Simulation summary

Compound; Space group; Method; Calculated direct gap E_g^dir [eV]; Calculated band gap in the presence of spin-orbit coupling [eV]; Density ρ [g/cm3]; Formation energy ΔE_cp relative to the most competing phases [meV per atom]; measured
orthorhombic gadolinium scandate; #62; HSE; 6.22; 6.19; 6.65; 8; density 6.638 g/cm³ (perovskite, from unit-cell volume)